4H-SiC in P63mc, Nb on C's site, 4H polytype, quasi-cubic (k) C site, charge +1, Nb relaxed off the site, no free-carrier scattering, 1e20 defects/cm³, averaged over directions; HSE06 (partly with r²SCAN force constants) + T-matrix and Boltzmann transport (remark: the same calculation in r2SCAN missed its lab check on dopants that give free carriers; the defect's scattering is probably a little low; from a small supercell, whose images affect the defect strongly); LTC at 300 K with the defect modelled solely by changes in interatomic force constants 223 W/(m·K)